Calculated properties

| formula | symmetry | functional | volume per atom [A^3/atom] |
|---|---|---|---|
| Ca1 Na1 P1 | #216 | PBEsol+D3 | 25 |